{"compound": "MeSO3H adsorbed on hydroxylated monoclinic HfO2(-111), with 2.3 terminal OH and 2.3 bridging OH per nm²", "system": "coverage 0.76 per nm², intact", "method": "RPBE-D3//r2SCAN+rVV10", "remark": "not checked against measurements; at best metastable, as a reacted form is lower in r2SCAN+rVV10", "binding energy to the surface (negative if bound) [eV]": -0.98}
{"compound": "RuO₄ on amorphous Al₂O₃ with 7.2 OH/nm²", "system": "non-dissociative adsorption, θ = 0.90 nm⁻²", "method": "RPA+rSE@PBEsol//r2SCAN+rVV10", "remark": "not checked against measurements; one small patch, and a learned potential made the glass; the surface is metastable, as it has a lower form", "binding energy to the surface (negative if bound) [eV]": -0.90}
{"compound": "H₂S on α-cristobalite SiO₂(101) with 2.4 trimethylsiloxy and 2.4 OH groups per nm²", "system": "non-dissociative adsorption, θ = 0.61 nm⁻²", "method": "rev-vdW-DF2//r2SCAN+rVV10", "remark": "not checked against measurements; one of several forms of this termination", "binding energy to the surface (negative if bound) [eV]": -0.45}
{"compound": "surface-bound PF₃ on (101̄1)-oriented hexagonal MoSi₂ with silicon termination", "method": "RPBE//rev-vdW-DF2", "remark": "the same calculation in rev-vdW-DF2 missed its lab check", "ΔE_ads (negative for stable adsorption) [eV]": -0.39, "energy of formation from HF(g), PH₃(g) and H₂(g) [eV]": -1.41}
{"compound": "H2 adsorbed on Si(100)-(2×1), with one H on each dimer atom", "system": "coverage 0.85 per nm², intact", "method": "RPBE-D3//r2SCAN+rVV10", "remark": "not checked against measurements", "binding energy to the surface (negative if bound) [eV]": -0.06}
{"compound": "Pt(MeCp)Me3 adsorbed on hydroxylated anatase TiO2(001), with 4.7 terminal OH per nm²", "system": "coverage 0.78 per nm², intact", "method": "ωB97M-V//r2SCAN+rVV10", "remark": "not checked against measurements; the real surface's reconstruction is left out", "binding energy to the surface (negative if bound) [eV]": -0.80}
{"compound": "acetic acid adsorbed on amorphous Si3N4 with 4.3 NH2 and 4.3 NH per nm²", "system": "non-dissociative adsorption, θ = 0.86 nm⁻²", "method": "RPBE-D3//r2SCAN+rVV10", "remark": "not checked against measurements; one small patch, and a learned potential made the glass; the surface is metastable, as it has a lower form", "binding energy to the surface (negative if bound) [eV]": -0.94}
{"compound": "AlMe3 adsorbed on fluorinated wurtzite ZnO(10-10), with 11.9 F per nm²", "system": "coverage 0.75 per nm², intact", "method": "rev-vdW-DF2//r2SCAN+rVV10", "remark": "not checked against measurements; counts from the monomer, though the vapour can be largely dimers; the surface is metastable, as it has a lower form; a bond of the surface opens", "binding energy to the surface (negative if bound) [eV]": -1.49}